## CeSiO(130) surface (Cmcm, #63)
r²SCAN results
remark: on (130), N next to Ce, H to Ce and Si
r²SCAN barrier height Eb for dissociative chemisorption of gaseous NH3: 0.01 eV
Ea(NH3* dissociation, r2SCAN): 0.87 eV
r2SCAN TS energy for NH3 dissociation relative to the gas-phase molecule and clean surface: 0.01 eV
dissociative chemisorption energy of NH3 with fragments on neighbouring sites at the r²SCAN level: -0.85 eV